At the binary-encounter-Bethe (BEB) theory on G0W0 levels//ωB97X-D3(BJ) level, gaseous TiOI (name: iodooxotitanium) (remark: not checked against measurements) shows a ⟨σ_ion v⟩ for Maxwellian electrons at kT_e = 2 eV of 6.2e-16 m³/s, a ⟨σ_ion v⟩ for Maxwellian electrons at kT_e = 3 eV of 4.3e-15 m³/s, a ⟨σ_ion v⟩ for Maxwellian electrons at kT_e = 5 eV of 2.3e-14 m³/s and a ⟨σ_ion v⟩ for Maxwellian electrons at kT_e = 10 eV of 9.8e-14 m³/s.